Calculated properties

In6As2SbP3 (Cm, No. 8) | revPBE (remark: doubtful: it includes the strain energy of another functional's geometry) | ΔE_mix vs. Cmc21 In3AsSb2 and Cmc21 In3AsP2: 27.67 meV per atom
In3AsSbP (Cmc21) | revPBE (remark: doubtful: it includes the strain energy of another functional's geometry) | ΔE_mix vs. Cmc21 In3AsSb2 and Cmc21 In3AsP2: 14.81 meV per atom